Compound, Case, Theory, Remark, Thermodynamic transition level ε(+2/+1) relative to the 4H-SiC valence band maximum [eV], Thermodynamic transition level ε(+1/0) relative to the 4H-SiC valence band maximum [eV]
"C dangling bond (backed by three Si, a C adatom over a second-layer C) with P in place of the C near the interface of SiO2 on the polar faces of 4H-SiC", "in a-SiO2 0.4 Å from interface 1, the Si-face 4H-SiC(0001)/a-SiO2 interface", HSE, one site in one model; this method missed its lab check, 0.59, 0.95